Computed values

When electrons in the conduction band of ZrGeTe3Se (space group Cmc21, No. 36) is calculated with r²SCAN + spin-orbit coupling (remark: The undoped crystal's own electrons and holes change the coefficient by 10 μV/K or more up to 10¹⁸ per cm³ at 600 K and up to 10¹⁹ at 900 K, and the second set's often at heavier doping and lower temperature too. Those values hang on the gap, and on giving electrons and holes the same relaxation time. r2SCAN usually makes a gap too narrow. HSE06 gives these bands a gap of 0.84 eV), the thermopower at 900 K for a doping level of 1e+18 cm⁻³ is -65 uV/K, the thermopower at 900 K for a doping level of 1e+19 cm⁻³ is -342 uV/K, the thermopower at 900 K for a doping level of 1e+20 cm⁻³ is -265 uV/K and the thermopower at 900 K for a doping level of 1e+21 cm⁻³ is -95 uV/K.
When electrons in the conduction band of MgS2O6F2 (magnesium fluorosulfate) (space group P-3, No. 147) is calculated with HSE06 + spin-orbit coupling, the thermopower at 900 K for a doping level of 1e+18 cm⁻³ is -567 uV/K, the thermopower at 900 K for a doping level of 1e+19 cm⁻³ is -370 uV/K and the thermopower at 900 K for a doping level of 1e+20 cm⁻³ is -183 uV/K.
We ran r²SCAN + spin-orbit coupling on positive charge carriers (holes) in Yb2CdSb2 (space group Cmc21, No. 36) (remark: The undoped crystal's own electrons and holes change the coefficient by 10 μV/K or more up to 10²¹ per cm³ at 300 K, up to 10²¹ at 600 K and up to 10²¹ at 900 K, and the second set's often at heavier doping and lower temperature too. Those values, of which some even have their sign reversed, hang on the overlap, and on giving electrons and holes the same relaxation time. r2SCAN can close a real gap. HSE06 gives these bands no gap; The holes are so heavy that they may hop rather than move in bands, which the calculation assumes) and found that its thermopower at 900 K for a doping level of 1e+18 cm⁻³ is -79 uV/K, its thermopower at 900 K for a doping level of 1e+19 cm⁻³ is -79 uV/K, its thermopower at 900 K for a doping level of 1e+20 cm⁻³ is -80 uV/K and its thermopower at 900 K for a doping level of 1e+21 cm⁻³ is -86 uV/K.
We ran r²SCAN + spin-orbit coupling on holes in Zn3(AsO4)2 (space group P21/c) and found that its thermopower at 900 K for a doping level of 1e+18 cm⁻³ is 770 uV/K, its thermopower at 900 K for a doping level of 1e+19 cm⁻³ is 572 uV/K, its thermopower at 900 K for a doping level of 1e+20 cm⁻³ is 374 uV/K and its thermopower at 900 K for a doping level of 1e+21 cm⁻³ is 182 uV/K.